Computed values

[rev-vdW-DF2] loss of one Cl atom from adsorbed Al(CH₃)₂Cl to the Mo(110) surface, leaving Al(CH₃)₂* and Cl* (remark: this method missed its lab check; it probably has a faster way to split): activation energy (Ea) relative to the adsorbed reactant state = 0.01 eV, transition-state energy referenced to the vapour-phase reactant = -2.00 eV